First-principles data

NH2 adsorbed on Mo(110) with a precoverage of 2.9 (CH3)3CN nm⁻², 1.75 nm² cell | r2SCAN+rVV10//rev-vdW-DF2 (remark: the same calculation in rev-vdW-DF2 missed its lab check on clean surfaces; the clean surface's cell may differ in width) | ΔΔE_ads vs. clean surface (positive = weaker binding): 0.24 eV
atomic H on Cp-precovered Rh(111) (1.9 Cp/nm²), 1.57 nm² cell | optB88-vdW//rev-vdW-DF2 (remark: the same calculation in rev-vdW-DF2 missed its lab check on clean surfaces; the clean surface's cell may differ in width) | ΔΔE_ads vs. clean surface (positive = weaker binding): 0.03 eV
atomic oxygen on the (0001) surface of ruthenium precovered with 1.3 ethylcyclopentadienyl groups per square nanometer, 1.59 nm² cell | optB88-vdW//rev-vdW-DF2 (remark: the same calculation in rev-vdW-DF2 missed its lab check on clean surfaces; the clean surface's cell may differ in width) | ΔΔE_ads vs. clean surface (positive = weaker binding): -0.04 eV
Al(CH3CH(CH2)CH3)3 adsorbed on Al/Ni-terminated NiAl(110) precovered with 1.8 (Cp) per nm², 1.64 nm² cell | rev-vdW-DF2 (remark: this method missed its lab check on clean surfaces; an adsorbed state may be short-lived; it binds differently on the clean surface) | ΔΔE_ads vs. clean surface (positive = weaker binding): 0.19 eV